Simulation summary

crystal  case  functional  remark  result
the reaction HCOOH* → COOH* + H* on Mo(321) precovered with 5.4 I per nm²  1.11 nm² cell  harmonic transition-state theory on RPBE//rev-vdW-DF2  the layer rearranges into a higher form than its reference, and a lower one may exist; no saddle, as the path falls straight to the products; the reactant is unbound in this method, so this means little  log10(kf/s⁻¹) at 200 °C 13.0; log10(kf/s⁻¹) at 300 °C 13.0; log10(kf/s⁻¹) at 400 °C 13.0
reaction Rh(EtCp)(CO)2* + O* → Rh(EtCp)(CO)* + CO2* on Rh(111) precovered with 7.6 O per nm²  1.57 nm² cell  harmonic transition-state theory on RPBE//rev-vdW-DF2  the layer rearranges into a higher form than its reference, and a lower one may exist; the layer has a lower arrangement that the search missed; the search may have missed a lower arrangement of the layer; may be too fast, as any rise to the separated fragments isn't counted  log10(kf/s⁻¹) at 200 °C, per site at unit coverages -1.2; log10(kf/s⁻¹) at 300 °C, per site at unit coverages 1.2; log10(kf/s⁻¹) at 400 °C, per site at unit coverages 2.9
the reaction Ru(cymene)(chd)* → Ru(cymene)* + chd* on Ru(0001) precovered with 5.7 NH per nm²  1.59 nm² cell, chd: 1,3-cyclohexadiene, cymene: p-cymene  harmonic transition-state theory on RPBE//rev-vdW-DF2  the barrier may be too high, as the path starts above the reactants' lowest state; may be too fast, as any rise to the separated fragments isn't counted; the reactant is unbound in this method, so this means little  log10(kf/s⁻¹) at 200 °C -22.4; log10(kf/s⁻¹) at 300 °C -16.3; log10(kf/s⁻¹) at 400 °C -12.0
CC(O)CCHO(ads) → CC(O)CCO(ads) + H(ads) on the Ir(100) surface  -  harmonic transition-state theory on RPBE//rev-vdW-DF2  -  log10(kf/s⁻¹) at 200 °C 4.8; log10(kf/s⁻¹) at 300 °C 6.4; log10(kf/s⁻¹) at 400 °C 7.5; log10 of the reverse reaction rate per site in s⁻¹ at unit coverages and 300 °C 3.3